triclinic GeSiN₂O (space group No. 1) (P1 order with 52% unlike pairs) was studied in HSE06, where its theoretical band-gap energy equals 5.10 eV.
Within PBEsol, monoclinic In₃Cu₅O₄ (space group No. 8) (at 4.5 GPa) is found to have a theoretical band-gap energy of 0.00 eV.
rhombohedral PbGeAs₂ (space group No. 160) (on the lattice of PbSiAs2) was studied in HSE06, where its theoretical band-gap energy equals 0.00 eV.
InGaPSb (space group R3m) (+1.5% uniaxial strain along [0001]) was studied in PBE+D3(BJ), where its theoretical band-gap energy equals 0.00 eV.
orthorhombic HYO₂ (space group No. 31) was studied in HSE06@PBE, where its theoretical band-gap energy equals 6.47 eV.
Within LAK, LaPd2Sb2 (space group P4/nmm) is found to have a theoretical band-gap energy of 0.00 eV. In the lab, it shows a band gap of 0 eV (CaBe2Ge2 type, a metal, no gap).
Within PBEsol, cubic BaPbCrNbO₆ (space group No. 216) is found to have a theoretical band-gap energy of 0.57 eV.
Within HSE06@PBE, orthorhombic Ga₄NPAs₂ (space group No. 40) is found to have a theoretical band-gap energy of 1.17 eV.
cubic MgCdSc₄O₈ (space group No. 216) (on the lattice of MgCdIn4O8) was studied in WC, where its theoretical band-gap energy equals 3.20 eV.
Fe (space group I4/mmm) (-1% biaxial strain in the (001) plane) was studied in vdW-DF-C09, where its theoretical band-gap energy equals 0.00 eV. Experiment gives unstrained Fe (Im-3m) a band gap of 0 eV (a metal, no gap).
Within PBE, cubic Mo₃Te (space group No. 225) is found to have a theoretical band-gap energy of 0.00 eV.
wurtzite beryllium telluride was studied in HSE06@PBE, where its theoretical band-gap energy equals 2.83 eV. Experiment gives BeTe (F-43m) a band gap of 2.8 eV.